Calculated properties

crystal  system  functional  result
gaseous MgCl(OSiMe3)  -  PBE0-D3(BJ)  Mg-Cl bond length (central atom to ligand) 2.174 Å; Mg-O bond length (central atom to ligand) 1.775 Å; q_IAO of the central Mg 1.67 e; Bader charge of the central Mg atom 1.73 e
gaseous MgCl(SH)⁺  doublet, cation of: chloro(sulfanyl)magnesium  ωB97X-D3(BJ)  Mg–Cl distance 2.121 Å; Mg–S distance 2.503 Å; chlorine–magnesium–sulfur angle 175 deg
gaseous MgCl(NMe2)  name: chloro(dimethylamido)magnesium  ωB97X-D3(BJ)  Mg–Cl distance 2.182 Å; Mg–N distance 1.882 Å; chlorine–magnesium–nitrogen angle 180 deg